Relaxed structures from a DFT study of these cases:
- an N vacancy with added F near the interface of Si3N4 on the polar faces of GaN
- an N vacancy near the interface of Si3N4 on the polar faces of GaN

They can include metastable forms and reference structures, such as a clean host or a free molecule. Learned potentials proposed many of the starting structures, and made any amorphous part.

A periodic cell (FGa75H21N145Si50, charge +1, net moment 1 μB), relaxed in r2SCAN:
292
Lattice="11.4786 0 0 -0.4415 11.4701 0 -0.2932 -0.2245 23.9293" pbc="T T T"
H 7.193 10.313 0.02
N 10.171 1.23 0.452
N 9.175 4.39 0.701
N 0.004 6.57 0.654
N 1.693 0.421 0.827
N 6.997 1.955 0.79
N 3.853 2.716 0.841
N 0.766 3.553 0.848
N 6.127 4.979 0.769
N 10.539 9.614 0.788
N 4.318 11.091 0.802
N 3.045 5.774 0.856
N 8.298 7.348 0.919
N 5.256 8.074 0.891
N 2.16 8.842 0.862
N 7.418 10.397 1.002
Ga 8.737 2.487 1.262
Ga 9.235 10.96 1.309
Ga 0.412 1.664 1.365
Ga 5.701 3.164 1.414
Ga 4.74 6.258 1.415
Ga 1.779 7.017 1.409
Ga 10.118 7.831 1.385
Ga 0.837 10.176 1.389
Ga 6.539 0.271 1.47
Ga 3.374 0.899 1.454
Ga 2.587 4.081 1.47
Ga 10.936 4.829 1.469
Ga 7.841 5.556 1.468
Ga 3.912 9.334 1.498
Ga 6.992 8.609 1.55
N 0.352 1.729 3.336
N 8.788 2.495 3.271
N 10.092 7.837 3.329
N 9.213 10.928 3.288
N 6.528 0.19 3.41
N 3.466 0.941 3.401
N 5.65 3.252 3.368
N 2.563 3.994 3.408
N 10.956 4.809 3.372
N 7.866 5.542 3.381
N 4.802 6.309 3.38
N 1.682 7.076 3.374
N 3.9 9.357 3.413
N 0.804 10.116 3.36
N 6.993 8.604 3.453
Ga 1.675 0.44 3.986
Ga 10.085 1.225 3.984
Ga 7.006 1.989 3.964
Ga 3.894 2.726 4.024
Ga 0.798 3.493 4.006
Ga 9.194 4.255 3.992
Ga 6.091 5.024 4.015
Ga 3.017 5.796 3.992
Ga -0.066 6.588 4.027
Ga 8.336 7.327 4.021
Ga 5.219 8.076 4.049
Ga 2.111 8.855 4.021
Ga 10.52 9.641 3.975
Ga 7.451 10.416 4
Ga 4.335 11.15 4.052
N 10.08 1.215 5.945
N 6.993 1.98 5.928
N 9.195 4.266 5.935
N 3.006 5.796 5.948
N 10.512 9.638 5.929
N 7.442 10.404 5.949
N 1.673 0.448 5.955
N 3.887 2.735 5.973
N 0.795 3.499 5.955
N 6.099 5.027 5.952
N -0.086 6.572 5.969
N 8.323 7.334 5.954
N 5.211 8.086 5.979
N 2.112 8.866 5.964
N 4.328 11.15 5.994
Ga 6.548 0.198 6.58
Ga 3.429 0.956 6.606
Ga 0.364 1.721 6.613
Ga 8.752 2.483 6.575
Ga 5.66 3.24 6.577
Ga 2.56 4.015 6.591
Ga 10.96 4.776 6.586
Ga 7.865 5.545 6.56
Ga 4.769 6.293 6.589
Ga 1.693 7.076 6.587
Ga 10.081 7.871 6.594
Ga 6.986 8.616 6.564
Ga 3.877 9.358 6.595
Ga 0.791 10.14 6.606
Ga 9.203 10.904 6.598
N 6.533 0.184 8.542
N 8.744 2.49 8.521
N 5.649 3.237 8.527
N 2.554 4.013 8.548
N 10.964 4.775 8.536
N 7.855 5.557 8.494
N 4.768 6.283 8.531
N 1.69 7.079 8.527
N 10.076 7.899 8.54
N 6.972 8.618 8.503
N 3.867 9.342 8.533
N 3.422 0.956 8.569
N 0.369 1.72 8.586
N 0.792 10.138 8.574
N 9.199 10.905 8.556
Ga 6.979 1.977 9.15
Ga 9.175 4.291 9.121
Ga 6.105 5.019 9.148
Ga -0.089 6.59 9.113
Ga 8.302 7.345 9.112
Ga 5.214 8.073 9.124
Ga 4.306 11.122 9.123
Ga 1.671 0.426 9.25
Ga 10.065 1.224 9.18
Ga 3.88 2.751 9.172
Ga 0.809 3.507 9.228
Ga 2.996 5.797 9.178
Ga 2.106 8.852 9.204
Ga 7.433 10.381 9.16
Ga 10.523 9.669 9.268
N 9.151 4.326 11.047
N -0.118 6.622 11.025
N 8.29 7.367 11.027
N 10.048 1.245 11.119
N 6.976 1.96 11.107
N 3.877 2.747 11.141
N 6.104 4.99 11.101
N 2.987 5.796 11.12
N 5.217 8.045 11.056
N 7.423 10.377 11.124
N 4.265 11.077 11.074
N 0.802 3.519 11.228
N 2.108 8.827 11.157
N 1.687 0.406 11.261
N 10.53 9.734 11.294
Ga 6.483 0.151 11.62
Ga 10.915 4.854 11.625
Ga 3.468 0.949 11.654
Ga 8.746 2.55 11.693
Ga 5.661 3.218 11.731
Ga 7.834 5.619 11.722
Ga 4.769 6.264 11.711
Ga 1.625 7.029 11.749
Ga 10.034 7.895 11.7
Ga 6.957 8.584 11.706
Ga 3.896 9.264 11.722
Ga 0.326 1.708 11.841
Ga 9.119 10.997 11.838
Ga 2.579 4.054 11.888
Ga 0.886 10.071 12.026
H 3.873 1.158 13.435
H 0.214 1.476 13.38
N 6.145 0.038 13.453
N 10.709 5.172 13.547
N 8.867 2.916 13.561
N 4.982 6.133 13.616
N 1.317 7.06 13.645
N 9.905 7.826 13.591
N 6.915 8.322 13.612
N 2.976 4.226 13.747
N 8.014 5.77 13.651
N 3.99 8.69 13.68
N 5.55 3.088 13.787
N 9.04 0.006 13.851
H -0.076 4.531 13.96
N 1.48 9.732 13.962
H 6.53 3.224 14.059
Si 9.078 4.55 14.082
H 4.129 9.607 14.127
Si -0.308 6.825 14.174
Si 8.321 7.429 14.166
Si 5.412 7.662 14.238
Si 5.226 1.247 14.285
Si 4.576 4.633 14.302
H 0.416 2.632 14.369
Si 2.323 8.246 14.387
H 9.302 10.955 14.43
Si 6.976 11.145 14.507
Si 8.871 1.672 14.723
N 0.546 3.36 15.079
Si 2.168 3.858 15.192
N 7.306 1.314 15.366
Si 0.856 10.394 15.353
N 1.585 0.604 15.586
N 9.186 4.276 15.747
N 10.616 10.615 15.7
N 4.731 0.516 15.817
N 3.306 2.667 15.801
N 10.15 1.793 15.884
N 11.007 6.772 15.904
N 5.53 7.864 15.944
N 8.364 7.875 15.872
N 4.753 4.747 16.038
N 2.725 7.904 16.027
N 6.759 10.375 15.981
Si 10.623 3.42 16.13
Si -0.056 0.753 16.279
Si 3.075 1.086 16.275
N 1.987 5.192 16.313
H 9.062 5.074 16.358
Si 6.942 8.73 16.456
Si 6.445 0.501 16.664
Si 4.512 3.25 16.876
Si 9.742 7.596 16.857
Si 0.5 5.723 16.967
Si 4.137 8.01 16.966
N 1.106 9.674 16.977
Si 3.488 5.346 17.14
Si -0.485 10.166 17.333
N -0.356 4.206 17.538
N 5.755 2.188 17.569
H 6.593 2.776 17.653
F 4.423 9.427 17.695
Si 1.788 8.301 17.75
N 2.725 1.28 17.941
H 6.907 6.075 17.859
N -0.121 0.314 18.014
N 10.157 8.919 18.005
N 3.548 3.944 18.147
N 9.491 6.427 18.069
N 4.083 6.629 18.073
N 0.744 6.889 18.24
N 7.101 8.843 18.166
N 7.116 0.318 18.295
H 2.352 0.47 18.417
Si 8.034 6.032 18.81
Si 2.731 2.687 18.924
Si 7.457 10.393 18.913
Si 10.157 3.958 19.009
N 9.75 2.277 19.122
H 8.74 2.243 19.192
Si 10.785 6.638 19.221
Si 5.969 1.237 19.254
Si 10.418 0.721 19.429
N 8.437 4.467 19.381
N 9.039 10.707 19.581
Si 6.563 8.167 19.703
N 1.955 8.723 19.69
Si 4.327 6.31 19.78
Si 10.15 9.321 19.756
N -0.355 5.11 19.932
N 5.035 -0.094 19.976
N 1.38 3.043 19.974
N 3.896 2.271 20.101
N 5.461 4.933 20.149
N 7.602 6.928 20.236
N 4.942 7.941 20.249
N 6.448 2.539 20.319
N 10.106 7.734 20.345
N 6.691 9.784 20.339
N 2.181 0.324 20.538
Si 7.158 4.108 20.451
N 2.617 5.91 20.453
Si 1.177 4.674 20.63
Si 4.927 3.396 20.742
Si 1.862 7.405 20.716
Si 1.673 10.083 20.731
Si 3.822 0.724 20.816
Si 4.842 9.736 20.84
N -0.07 9.939 20.811
Si 1.173 1.621 21.071
N 11.031 0.983 21.158
H -0.431 10.806 21.226
Si 8.822 7.375 21.452
N 3.183 9.881 21.748
H 0.219 8.315 21.895
Si 7.343 10.103 21.927
N 0.756 7.447 22.029
N 8.396 0.307 22.158
N 7.374 4.328 22.186
N 0.76 4.829 22.331
N 8.343 8.776 22.274
N 4.539 3.646 22.397
N 9.58 6.006 22.385
N 5.593 10.137 22.435
N 4.135 0.945 22.483
Si 9.835 1.271 22.52
N 1.714 2.318 22.55
N 10.133 3.044 22.532
H 7.613 0.806 22.599
H 5.497 6.129 22.568
Si -0.185 6.19 22.814
Si 8.977 4.387 22.863
Si 5.793 4.734 22.957
Si 4.109 10.833 22.995
Si 3.462 2.41 23.053
Si 0.398 3.347 23.059
H 10.157 9.365 23.696
H 7.97 7.257 23.835
H 4.998 7.904 23.801
H 1.908 8.594 23.771

A periodic cell (FGa75H21N145Si50), relaxed in r2SCAN:
292
Lattice="11.4786 0 0 -0.4415 11.4701 0 -0.2932 -0.2245 23.9293" pbc="T T T"
H 7.178 10.324 0.045
N 10.169 1.228 0.455
N 0.027 6.618 0.555
N 9.182 4.395 0.696
N 1.692 0.431 0.842
N 6.998 1.961 0.801
N 0.763 3.56 0.845
N 6.127 4.981 0.769
N 2.17 8.855 0.832
N 10.542 9.63 0.779
N 4.316 11.1 0.827
N 3.844 2.721 0.857
N 3.054 5.776 0.863
N 8.301 7.352 0.925
N 5.262 8.079 0.897
N 7.417 10.406 1.024
Ga 8.744 2.493 1.257
Ga 10.131 7.836 1.344
Ga 9.235 10.967 1.31
Ga 0.407 1.674 1.365
Ga 5.698 3.171 1.414
Ga 10.949 4.868 1.424
Ga 4.747 6.263 1.414
Ga 1.78 7.028 1.362
Ga 0.842 10.181 1.381
Ga 6.538 0.279 1.482
Ga 3.373 0.906 1.466
Ga 2.581 4.088 1.469
Ga 7.844 5.559 1.456
Ga 3.916 9.336 1.5
Ga 6.999 8.613 1.556
N 0.352 1.737 3.338
N 8.793 2.5 3.272
N 10.961 4.827 3.341
N 1.685 7.086 3.346
N 10.1 7.843 3.305
N 9.217 10.934 3.291
N 6.532 0.198 3.422
N 3.468 0.948 3.413
N 5.652 3.257 3.371
N 2.564 4.001 3.409
N 7.87 5.546 3.374
N 4.809 6.314 3.381
N 3.904 9.361 3.416
N 0.809 10.121 3.355
N 6.998 8.609 3.459
Ga 1.675 0.446 3.985
Ga 10.087 1.231 3.987
Ga 7.011 1.998 3.967
Ga 3.896 2.735 4.026
Ga 0.796 3.506 3.994
Ga 9.204 4.265 3.978
Ga 6.098 5.029 4.014
Ga 3.017 5.806 3.977
Ga -0.06 6.598 4.011
Ga 8.346 7.33 4.009
Ga 2.113 8.857 4.013
Ga 10.524 9.642 3.965
Ga 7.457 10.422 4.004
Ga 5.226 8.08 4.051
Ga 4.337 11.155 4.056
N 10.083 1.218 5.949
N 6.999 1.987 5.932
N 0.797 3.506 5.947
N 9.201 4.271 5.925
N 3.01 5.802 5.937
N 8.332 7.336 5.946
N 10.515 9.642 5.923
N 1.676 0.453 5.956
N 3.892 2.741 5.976
N 6.107 5.03 5.952
N -0.082 6.577 5.956
N 5.22 8.091 5.981
N 2.117 8.869 5.959
N 7.449 10.409 5.952
N 4.334 11.157 5.997
Ga 6.557 0.203 6.584
Ga 3.434 0.963 6.608
Ga 0.367 1.729 6.614
Ga 8.758 2.491 6.579
Ga 5.665 3.245 6.583
Ga 2.562 4.022 6.587
Ga 10.963 4.781 6.582
Ga 7.874 5.549 6.561
Ga 4.774 6.294 6.584
Ga 1.696 7.078 6.58
Ga 10.085 7.875 6.591
Ga 6.998 8.618 6.565
Ga 3.884 9.362 6.591
Ga 0.792 10.144 6.601
Ga 9.209 10.906 6.605
N 6.545 0.189 8.545
N 8.751 2.494 8.525
N 5.654 3.24 8.533
N 2.556 4.016 8.544
N 10.967 4.774 8.53
N 7.865 5.561 8.497
N 4.775 6.282 8.523
N 1.691 7.076 8.518
N 10.08 7.902 8.535
N 6.989 8.621 8.503
N 3.879 9.347 8.526
N 3.429 0.962 8.571
N 0.373 1.727 8.586
N 0.792 10.14 8.566
N 9.207 10.905 8.563
Ga 9.182 4.294 9.137
Ga -0.092 6.589 9.108
Ga 8.313 7.347 9.131
Ga 5.229 8.072 9.113
Ga 4.318 11.128 9.122
Ga 1.674 0.428 9.245
Ga 10.071 1.225 9.188
Ga 6.987 1.982 9.162
Ga 3.883 2.76 9.18
Ga 0.813 3.514 9.237
Ga 6.114 5.023 9.154
Ga 3.004 5.799 9.177
Ga 2.113 8.852 9.186
Ga 7.439 10.383 9.176
Ga 10.529 9.665 9.282
N -0.132 6.613 11.012
N 8.305 7.366 11.046
N 5.241 8.043 11.032
N 10.056 1.241 11.125
N 6.986 1.969 11.116
N 9.158 4.325 11.063
N 6.115 4.993 11.102
N 2.997 5.799 11.115
N 2.122 8.822 11.122
N 7.427 10.382 11.143
N 4.281 11.089 11.071
N 1.69 0.404 11.246
N 3.877 2.758 11.153
N 0.807 3.525 11.237
N 10.539 9.724 11.309
Ga 6.492 0.163 11.648
Ga 3.467 0.95 11.632
Ga 8.759 2.547 11.714
Ga 5.667 3.226 11.744
Ga 10.918 4.858 11.657
Ga 4.782 6.274 11.713
Ga 1.611 7.028 11.713
Ga 10.048 7.885 11.746
Ga 6.967 8.58 11.728
Ga 3.914 9.265 11.687
Ga 0.335 1.707 11.847
Ga 7.841 5.617 11.752
Ga 2.578 4.072 11.916
Ga 9.128 10.994 11.86
Ga 0.912 10.059 12.021
H 3.82 1.159 13.434
H 0.237 1.472 13.382
N 6.152 0.114 13.486
N 8.915 2.9 13.578
N 10.719 5.164 13.584
N 5.016 6.147 13.607
N 1.272 7.064 13.58
N 9.913 7.8 13.64
N 6.928 8.311 13.627
N 4.032 8.719 13.588
N 8.026 5.75 13.683
N 5.526 3.1 13.79
N 2.952 4.288 13.779
N 9.053 0.002 13.873
N 1.557 9.718 13.902
H -0.068 4.514 13.993
H 6.505 3.214 14.08
Si 9.099 4.534 14.113
H 4.113 9.627 14.062
Si -0.288 6.811 14.238
Si 8.321 7.418 14.203
Si 5.397 7.69 14.247
Si 5.146 1.276 14.283
Si 4.564 4.673 14.315
Si 2.373 8.168 14.313
H 0.441 2.612 14.417
H 9.294 10.919 14.438
Si 6.977 11.208 14.55
Si 8.925 1.674 14.764
N 0.554 3.361 15.103
Si 2.158 3.891 15.236
Si 0.954 10.4 15.288
N 7.383 1.342 15.43
N 1.608 0.619 15.54
N 2.902 7.559 15.732
N 10.72 10.53 15.7
N 4.732 0.565 15.835
N 3.339 2.696 15.772
N 9.211 4.235 15.773
N 10.208 1.756 15.925
N 8.372 7.881 15.905
N 4.758 4.768 16.044
N -0.429 6.764 16.003
N 5.541 7.922 15.961
N 6.76 10.406 16.006
Si 10.661 3.401 16.18
Si -0.021 0.677 16.298
Si 3.052 1.139 16.29
H 9.066 5.015 16.403
N 1.937 5.137 16.443
Si 6.948 8.757 16.468
Si 6.465 0.563 16.698
Si 4.537 3.26 16.876
Si 9.749 7.571 16.898
Si 4.053 7.899 16.868
N 1.307 9.671 16.878
Si 0.506 5.749 17.146
Si 3.48 5.343 17.154
Si -0.303 10.054 17.31
N 5.777 2.184 17.586
N 11.084 4.188 17.612
H 6.59 2.795 17.731
H 6.801 6.049 17.835
N 2.527 1.431 17.893
Si 2.627 9.305 17.904
N -0.06 0.2 18.026
N 10.264 8.866 17.992
N 9.392 6.396 18.086
N 4.059 6.61 18.087
F 3.34 10.734 18.094
N 3.604 3.937 18.156
N 7.037 8.854 18.182
N 7.125 0.316 18.341
H 2.077 0.653 18.352
N 0.618 6.735 18.601
H 8.775 2.046 18.733
Si 7.922 5.974 18.787
Si 2.711 2.74 18.935
Si 10.078 3.855 19.04
Si 7.442 10.372 18.955
N 9.713 2.163 19.107
Si 5.992 1.211 19.326
N 8.343 4.393 19.324
Si 10.439 0.639 19.424
Si 10.571 6.485 19.361
N 2.091 8.844 19.527
N 9.043 10.644 19.58
Si 6.506 8.139 19.708
Si 10.147 9.264 19.703
Si 4.259 6.272 19.793
N 1.353 3.023 19.987
Si 1.592 7.242 19.994
N 5.104 -0.08 20.11
N 3.859 2.255 20.108
N 10.93 4.949 20.075
N 5.429 4.913 20.18
N 7.5 6.859 20.236
N 2.564 5.832 20.293
N 9.922 7.726 20.341
N 4.889 7.942 20.252
N 6.41 2.522 20.374
N 6.684 9.742 20.377
N 2.186 0.293 20.548
Si 7.115 4.084 20.464
Si 1.131 4.639 20.623
N -0.033 9.861 20.742
Si 1.714 10.046 20.739
Si 3.816 0.719 20.845
Si 4.887 3.38 20.758
Si 4.827 9.703 20.901
Si 1.171 1.59 21.072
N 11.033 0.934 21.154
H -0.412 10.694 21.209
Si 8.706 7.341 21.479
N 0.71 7.338 21.613
H 0.177 8.209 21.577
N 3.178 9.879 21.782
Si 7.308 10.064 21.968
N 8.395 0.264 22.175
N 7.361 4.316 22.194
N 0.772 4.809 22.332
N 4.508 3.644 22.415
N 9.548 5.996 22.375
N 8.239 8.705 22.357
N 4.112 0.947 22.517
Si 9.832 1.248 22.507
N 10.123 3.019 22.532
N 5.577 10.114 22.489
H 7.612 0.778 22.601
N 1.696 2.293 22.559
H 5.484 6.129 22.574
Si -0.166 6.213 22.666
Si 8.972 4.38 22.852
Si 5.777 4.731 22.951
Si 4.093 10.836 23.018
Si 3.438 2.408 23.069
Si 0.387 3.337 23.053
H 1.943 8.627 23.74
H 10.175 9.384 23.687
H 7.958 7.294 23.844
H 5.005 7.914 23.807

A periodic cell (FGa75H21N145Si50, charge +2), relaxed in r2SCAN:
292
Lattice="11.4786 0 0 -0.4415 11.4701 0 -0.2932 -0.2245 23.9293" pbc="T T T"
H 7.216 10.294 0.029
N 10.172 1.219 0.457
N 0.034 6.597 0.566
N 9.189 4.388 0.694
N 1.694 0.418 0.83
N 7 1.948 0.789
N 3.856 2.7 0.841
N 0.774 3.547 0.839
N 6.135 4.967 0.776
N 3.059 5.762 0.85
N 2.169 8.84 0.84
N 10.545 9.618 0.786
N 4.311 11.074 0.792
N 8.308 7.341 0.922
N 5.266 8.064 0.899
N 7.421 10.389 1.013
Ga 8.74 2.483 1.269
Ga 9.238 10.953 1.324
Ga 0.415 1.66 1.374
Ga 5.704 3.154 1.423
Ga 10.956 4.845 1.439
Ga 4.748 6.251 1.424
Ga 1.791 7.013 1.382
Ga 10.134 7.828 1.362
Ga 0.845 10.171 1.391
Ga 6.538 0.262 1.467
Ga 3.375 0.887 1.463
Ga 2.595 4.074 1.47
Ga 7.851 5.55 1.47
Ga 3.918 9.321 1.504
Ga 7.001 8.599 1.564
N 0.356 1.731 3.341
N 8.794 2.496 3.275
N 10.966 4.819 3.35
N 10.103 7.835 3.316
N 9.218 10.927 3.298
N 6.531 0.188 3.41
N 3.471 0.939 3.408
N 5.654 3.25 3.374
N 2.57 3.994 3.409
N 7.873 5.541 3.384
N 4.809 6.307 3.387
N 1.69 7.077 3.357
N 3.906 9.354 3.418
N 0.812 10.114 3.362
N 7 8.601 3.465
Ga 1.679 0.439 3.992
Ga 10.09 1.226 3.991
Ga 7.011 1.988 3.968
Ga 3.898 2.726 4.03
Ga 0.803 3.499 4.003
Ga 9.207 4.259 3.989
Ga 6.099 5.024 4.022
Ga 3.021 5.798 3.993
Ga -0.056 6.591 4.023
Ga 8.348 7.326 4.022
Ga 2.116 8.852 4.023
Ga 10.528 9.637 3.977
Ga 7.455 10.415 4.008
Ga 5.226 8.073 4.059
Ga 4.339 11.147 4.059
N 6.999 1.984 5.935
N 9.205 4.273 5.937
N 10.519 9.64 5.936
N 1.677 0.451 5.964
N 10.085 1.219 5.953
N 3.891 2.74 5.982
N 0.799 3.508 5.957
N 6.105 5.032 5.963
N 3.011 5.803 5.954
N -0.077 6.578 5.969
N 8.333 7.339 5.961
N 5.217 8.09 5.991
N 2.118 8.868 5.971
N 7.447 10.407 5.959
N 4.332 11.153 6.004
Ga 6.553 0.203 6.587
Ga 3.434 0.961 6.612
Ga 0.369 1.729 6.615
Ga 8.757 2.491 6.577
Ga 5.664 3.245 6.582
Ga 2.564 4.023 6.596
Ga 10.968 4.786 6.593
Ga 7.874 5.55 6.565
Ga 4.773 6.298 6.599
Ga 1.699 7.081 6.597
Ga 10.09 7.873 6.602
Ga 6.993 8.618 6.573
Ga 3.882 9.36 6.604
Ga 0.797 10.143 6.613
Ga 9.209 10.908 6.602
N 8.748 2.502 8.529
N 5.653 3.246 8.537
N 7.862 5.568 8.506
N 1.696 7.089 8.543
N 6.976 8.623 8.52
N 3.87 9.348 8.549
N 6.536 0.193 8.553
N 3.426 0.966 8.581
N 0.373 1.732 8.593
N 2.558 4.026 8.559
N 10.973 4.792 8.551
N 4.77 6.294 8.55
N 10.087 7.903 8.556
N 0.798 10.144 8.59
N 9.205 10.914 8.565
Ga 9.184 4.303 9.127
Ga -0.076 6.603 9.141
Ga 8.312 7.355 9.123
Ga 5.216 8.084 9.142
Ga 4.308 11.13 9.129
Ga 10.069 1.235 9.183
Ga 6.984 1.987 9.154
Ga 3.883 2.763 9.176
Ga 0.814 3.519 9.234
Ga 6.11 5.028 9.151
Ga 2.998 5.808 9.195
Ga 2.112 8.858 9.221
Ga 7.437 10.39 9.162
Ga 1.673 0.438 9.25
Ga 10.526 9.677 9.274
N 8.307 7.385 11.046
N 10.05 1.262 11.126
N 6.979 1.973 11.118
N 9.164 4.344 11.059
N 6.11 5.003 11.11
N 2.989 5.81 11.148
N -0.092 6.642 11.068
N 5.215 8.062 11.091
N 7.425 10.391 11.131
N 4.262 11.085 11.087
N 3.878 2.763 11.154
N 0.806 3.535 11.242
N 2.113 8.835 11.192
N 1.684 0.421 11.272
N 10.531 9.746 11.315
Ga 6.483 0.164 11.622
Ga 3.467 0.963 11.649
Ga 10.925 4.871 11.642
Ga 8.748 2.567 11.695
Ga 5.664 3.231 11.735
Ga 7.841 5.632 11.718
Ga 4.775 6.269 11.719
Ga 10.051 7.906 11.731
Ga 6.967 8.601 11.709
Ga 0.325 1.726 11.848
Ga 1.647 7.045 11.812
Ga 3.893 9.28 11.75
Ga 9.118 11.016 11.837
Ga 2.58 4.064 11.902
Ga 0.885 10.091 12.016
H 3.862 1.17 13.444
H 0.205 1.513 13.392
N 6.127 0.031 13.456
N 8.856 2.943 13.569
N 10.726 5.194 13.58
N 8.021 5.793 13.648
N 4.987 6.133 13.632
N 9.939 7.832 13.637
N 6.925 8.338 13.623
N 1.361 7.081 13.749
N 9.022 0.031 13.848
N 5.539 3.096 13.801
N 2.961 4.255 13.773
N 3.98 8.688 13.78
H -0.069 4.537 13.981
N 1.48 9.76 13.995
H 6.519 3.233 14.071
Si 9.078 4.574 14.086
Si -0.279 6.831 14.234
Si 8.336 7.439 14.165
Si 5.432 7.656 14.234
H 4.161 9.617 14.189
Si 5.213 1.247 14.283
Si 4.569 4.636 14.318
H 0.409 2.661 14.389
H 9.291 10.992 14.432
Si 2.315 8.304 14.49
Si 6.965 11.152 14.504
Si 8.846 1.69 14.717
N 0.538 3.377 15.114
Si 2.162 3.875 15.216
Si 0.79 10.459 15.324
N 7.287 1.316 15.364
N 1.546 0.65 15.582
N 10.555 10.675 15.673
N 4.712 0.515 15.817
N 3.299 2.675 15.804
N 9.178 4.321 15.756
N 10.111 1.832 15.891
N 5.567 7.834 15.948
N 8.373 7.87 15.874
N -0.42 6.793 15.994
N 6.746 10.371 15.976
Si 10.597 3.448 16.136
N 4.743 4.753 16.061
Si -0.089 0.808 16.28
Si 3.058 1.092 16.265
N 2.701 8.007 16.252
H 9.041 5.115 16.367
N 1.98 5.208 16.37
Si 6.968 8.739 16.456
Si 6.434 0.509 16.667
Si 4.516 3.237 16.877
Si 9.727 7.589 16.874
N 1.022 9.744 16.946
Si 4.246 7.948 16.989
Si 0.493 5.688 17.05
Si 3.485 5.316 17.186
Si -0.58 10.214 17.302
N 5.759 2.175 17.565
N -0.378 4.194 17.569
H 6.596 2.763 17.658
Si 1.647 8.395 17.696
H 6.879 6.046 17.838
F 4.376 9.335 17.785
N 2.713 1.262 17.93
N -0.173 0.336 18.006
N 10.141 8.916 17.979
N 9.455 6.415 18.076
N 4.035 6.637 18.105
N 3.557 3.91 18.158
N 7.09 8.828 18.167
N 7.112 0.304 18.292
H 2.323 0.456 18.398
N 0.742 6.905 18.396
Si 7.987 6.003 18.809
Si 2.729 2.652 18.93
Si 7.437 10.379 18.921
Si 10.128 3.923 19.035
N 9.717 2.255 19.168
Si 5.967 1.218 19.258
H 8.711 2.223 19.286
Si 10.663 6.598 19.294
N 8.42 4.45 19.38
N 2.051 8.743 19.421
Si 10.399 0.706 19.455
N 9.025 10.689 19.581
Si 6.545 8.144 19.71
Si 10.12 9.31 19.715
Si 4.326 6.265 19.82
N -0.375 5.079 19.943
N 5.037 -0.112 19.961
N 1.358 2.992 19.957
N 3.894 2.246 20.104
N 5.46 4.901 20.149
N 7.554 6.884 20.237
Si 1.692 7.244 20.214
N 6.45 2.515 20.323
N 2.607 5.811 20.324
N 9.992 7.751 20.334
N 4.931 7.908 20.257
N 6.68 9.759 20.341
N 2.185 0.299 20.499
Si 7.15 4.086 20.466
Si 1.188 4.61 20.623
Si 1.734 10.05 20.602
N -0.004 9.881 20.66
Si 3.822 0.694 20.811
Si 4.925 3.365 20.751
Si 4.826 9.706 20.833
Si 1.169 1.572 21.07
H -0.352 10.723 21.144
N 11.034 0.914 21.17
Si 8.757 7.35 21.475
H 0.233 8.241 21.638
N 0.751 7.36 21.699
N 3.171 9.857 21.667
Si 7.307 10.08 21.942
N 8.385 0.277 22.167
N 7.374 4.309 22.191
N 0.775 4.792 22.308
N 9.581 5.984 22.345
N 8.277 8.737 22.304
N 4.54 3.619 22.401
N 5.56 10.109 22.426
N 4.119 0.915 22.477
Si 9.831 1.238 22.538
N 1.714 2.286 22.538
N 10.136 3.015 22.518
H 7.606 0.786 22.609
H 5.491 6.101 22.563
Si -0.156 6.187 22.708
Si 8.984 4.369 22.859
Si 5.792 4.712 22.969
Si 4.082 10.804 22.985
Si 3.459 2.383 23.056
Si 0.4 3.32 23.053
H 1.934 8.609 23.748
H 10.174 9.378 23.695
H 7.96 7.265 23.841
H 5.009 7.892 23.809
